DFT results

[r2SCAN] cubic lanthanum aluminium oxide, uniaxial [111] strain of +1.6%, laterally clamped: ⟨dNN⟩ = 2.057 angstrom, shortest Al–neighbor distance in the first coordination shell = 1.902 angstrom, distance from aluminum to the furthest atom in its first coordination sphere = 1.902 angstrom
[LDA] LiAg7 [Fm-3m], under +4.5% shear between [001] and [110]: ⟨dNN⟩ = 2.770 angstrom, shortest Ag–neighbor distance in the first coordination shell = 2.770 angstrom, distance from silver to the furthest atom in its first coordination sphere = 2.860 angstrom
[PBE] rutile germanium(IV) oxide [P4_2/mnm], +2.25% biaxial strain parallel to (110), zero out-of-plane strain: ⟨dNN⟩ = 1.929 angstrom, shortest O–neighbor distance in the first coordination shell = 1.921 angstrom, distance from oxygen to the furthest atom in its first coordination sphere = 2.004 angstrom
[LDA] ZrTi3O8 [C2/m], +2% biaxial strain in the (001) plane, other dimensions held: ⟨dNN⟩ = 1.971 angstrom, shortest Zr–neighbor distance in the first coordination shell = 2.087 angstrom, distance from zirconium to the furthest atom in its first coordination sphere = 2.087 angstrom
[LDA] indium sesquitelluride (In2Te3) [Cc], constrained to the Ga2Te3 lattice: ⟨dNN⟩ = 2.705 angstrom, mean distance d_avg of the 4 nearest atoms from the In site = 2.740 angstrom
[LDA] Pd2Cu3 [P4/mmm], under +3.38% shear between [110] and [001]: ⟨dNN⟩ = 2.468 angstrom, shortest Pd–neighbor distance in the first coordination shell = 2.499 angstrom, distance from palladium to the furthest atom in its first coordination sphere = 2.939 angstrom
[LDA] MgAg2 [Immm], -2.25% uniaxial strain along [001], other dimensions held: ⟨dNN⟩ = 2.801 angstrom, shortest Mg–neighbor distance in the first coordination shell = 2.801 angstrom, distance from magnesium to the furthest atom in its first coordination sphere = 3.040 angstrom
[PBEsol] Pb2TeS [R-3m], constrained to the In2TeS lattice: ⟨dNN⟩ = 2.888 angstrom, mean distance d_avg of the 6 nearest atoms from the Pb site = 2.943 angstrom